Simulation summary

PbSe, sheet, two layers, parallel, Pb over a hollow by rVV10 (remark: doubtful) -> IP 6.01 eV
WSeTe, atomically thin sheet, bilayer, 0° twist, Se at the hollow site by RPBE (remark: doubtful) -> IP 3.78 eV
ScSbSe2Te, atomically thin sheet, bilayer, parallel stacking, Te above subsurface Se by r²SCAN (remark: doubtful: the smearing may have much effect on the result) -> IP 3.82 eV
BiSbSe3, atomically thin sheet, 180°-twisted bilayer, Se-on-Se stacking by r²SCAN+rVV10 (remark: doubtful) -> IP 5.60 eV
MoTe2, sheet by r²SCAN+rVV10 -> IP 5.08 eV
InGaS2, sheet, two layers, turned 180°, S over Ga by HSE06@PBE (remark: doubtful) -> IP 6.19 eV
BiSbTe3, sheet, two layers, turned 180°, Te over a deeper Te by PBEsol+D3(BJ) (remark: doubtful) -> IP 4.77 eV
InSbTe3, atomically thin sheet, untwisted bilayer, Te over a subsurface Te site of the other layer by PBE+D3(BJ) (remark: doubtful) -> IP 4.50 eV
Bi2SeTe2, atomically thin sheet, 180°-twisted bilayer, Te-on-Te stacking by r²SCAN -> IP 5.38 eV
molybdenum diselenide (MoSe2), atomically thin sheet, 180°-twisted bilayer, Se-on-Se stacking by PBE+D3(BJ) -> IP 5.28 eV
cadmium(II) fluoride (CdF2), atomically thin sheet, untwisted bilayer, F over a subsurface F site of the other layer by HSE -> IP 10.34 eV
gallium(II) sulfide (GaS), atomically thin sheet, parallel bilayer, S-on-S stacking by r²SCAN+D3(BJ) -> IP 6.37 eV